compound, space group, system, functional, remark, result
polar Pca2₁ phase of ZrO2 with 6.25 cat.% Y and compensating vacancies on 1.56% of O sites, -, "in-plane lattice fixed to the polar phase's (111) plane at 0% biaxial strain, most stable orientation of this phase, one Zr30Y2O63 special quasirandom structure", r2SCAN+rVV10, not checked against measurements, calculated energy gap (counting any defect levels) 3.7 eV
5-layer stack of WS2 in AbA CaC AcA CaC AcA stacking, -, "atomic planes listed from the bottom, A/B/C for anions and a/b/c for cations", rev-vdW-DF2 with spin-orbit coupling, not checked against measurements, calculated energy gap 1.0 eV
perovskite SrTiO3 with 3 Sr replaced by Ba in a supercell of 4 formula units, -, "lowest arrangement found, (001) film at +2% biaxial strain, space group Pmm2", HSE06 on r2SCAN+rVV10 geometries, not checked against measurements; for one orientation of the dopants, calculated energy gap 3.8 eV
"Hf0.5Zr0.5O2:Si (Pca2₁, Si on 6.25% of cation sites)", -, "(111) film, -2% biaxial strain, one Hf15Zr15Si2O64 SQS", DFT (PBEsol), not checked against measurements, calculated energy gap (counting any defect levels) 4.0 eV
yttrium- and gallium-doped Pca2_1 Hf0.5Zr0.5O2 with the two dopants on 6.25% and 6.25% of the cation sites respectively and 3.12% of the O sites vacant for charge compensation, -, "cell relaxed to zero stress, single Hf14Zr14Y2Ga2O62 SQS, lowest-energy polarization inversion path found with no imposed uniformity, 32 f.u.", HSE06 on r2SCAN+rVV10 geometries, -, calculated energy gap (at the transition state) 5.2 eV
tetragonal PbTiO3, P4mm, -, DD-PBE0 on r2SCAN+rVV10 geometries, functionals give different forms of the perovskite cell, calculated energy gap 2.8 eV
"monoclinic HfO2, space group P21/c, doped with gadolinium (6.25% of cation sites) and containing 1.56% compensating oxygen vacancies", -, "in-plane lattice fixed to the polar phase's (001) plane at -3% biaxial strain, most stable orientation of this phase, one Hf30Gd2O63 special quasirandom structure", DFT (PBEsol), not checked against measurements; 4f levels left out, calculated energy gap (counting any defect levels) 3.7 eV
"HfO2:Ce (Pca2₁, Ce on 37.5% of cation sites)", -, "fully relaxed, single Hf20Ce12O64 SQS", HSE06 on r2SCAN+rVV10 geometries, not checked against measurements; the polar phase is strongly distorted, calculated energy gap (counting any defect levels) 3.7 eV
"Ga and La co-doped wurtzite AlN (12.5% and 12.5% of cation sites, respectively)", -, "fully relaxed, single Al36Ga6La6N48 SQS", hybrid DFT (HSE06), this method missed its lab check, calculated energy gap (counting any defect levels) 3.6 eV
"ZrO2:Ti (Pca2₁, Ti on 6.25% of cation sites)", -, "(001)-oriented film at -1% epitaxial strain, biaxial, one Zr30Ti2O64 special quasirandom structure, uniform switching in which polar layers become spacers and vice versa", HSE06 on r2SCAN+rVV10 geometries, -, calculated energy gap (at the transition state) 4.8 eV
wurtzite Al0.75Sc0.25N alloyed with Gd at 2.08% of the cation sites, -, "fully relaxed, single Al35Sc12GdN48 SQS", DFT (PBEsol), the same calculation in HSE06 missed its lab check; 4f levels left out, calculated energy gap (counting any defect levels) 3.4 eV
layered hexagonal (held flat) Al0.83Sc0.17N with Lu on 12.5% of the cation sites, -, "stress-free, one quasi-random Al34Sc8Lu6N48 cell", DFT (PBEsol), the same calculation in HSE06 missed its lab check, calculated energy gap (counting any defect levels) 1.7 eV
m-ZrO2 (space group P21/c) with substitutional Y at 12.5% and Ce at 6.25% of cation sites plus charge-compensating vacancies at 3.12% of O sites, -, "fully relaxed, single Zr26Y4Ce2O62 SQS", HSE06 on r2SCAN+rVV10 geometries, not checked against measurements, calculated energy gap (counting any defect levels) 3.8 eV
"monoclinic HfO2, space group P21/c, doped with scandium (18.8% of cation sites) and containing 4.69% compensating oxygen vacancies", -, "fully relaxed, single Hf26Sc6O61 SQS", hybrid DFT (HSE06), not checked against measurements, calculated energy gap (counting any defect levels) 5.5 eV
wurtzite GaN alloyed with Er at 50% of the cation sites, -, "fully relaxed, single Ga24Er24N48 SQS", hybrid DFT (HSE06), this method missed its lab check; 4f levels left out, calculated energy gap (counting any defect levels) 2.9 eV
"Ce-substituted Hf0.5Zr0.5O2 (monoclinic, P21/c) with a Ce cation fraction of 6.25%", -, "in-plane lattice fixed to the polar phase's (111) plane at +2% biaxial strain, most stable orientation of this phase, one Hf15Zr15Ce2O64 special quasirandom structure", HSE06 on r2SCAN+rVV10 geometries, not checked against measurements, calculated energy gap (counting any defect levels) 4.2 eV